First-principles data

compound, space group, method, result
Na3Cr3SiSe8, "R-3m, rhombohedral", DFT (r2SCAN), energy offset ΔE to the next same-spin valence band 0.00 eV
CrVCl4, "C2/c, monoclinic", r2SCAN+U, energy offset ΔE to the next same-spin valence band 0.20 eV
Sr3CrN3, "Cmcm, orthorhombic", DFT (r2SCAN), energy offset ΔE to the next same-spin valence band 0.88 eV
EuAsO2Cl, "P21/m, monoclinic", DFT (r2SCAN), energy offset ΔE to the next same-spin valence band 0.00 eV
Na3SrEu2Bi3, "Amm2, orthorhombic", r2SCAN+rVV10, energy offset ΔE to the next same-spin valence band 0.00 eV
KLi6IrO6, R-3m, DFT (r2SCAN), energy offset ΔE to the next same-spin valence band 0.34 eV
Rb2MnBr6, "Fm-3m, cubic", r2SCAN+U+rVV10, energy offset ΔE to the next same-spin valence band 0.00 eV
Ti3V2Sb(PO4)6, "R3, rhombohedral", r2SCAN+U, energy offset ΔE to the next same-spin valence band 0.00 eV; E_VBM − E_VBM(opposite spin) 0.27 eV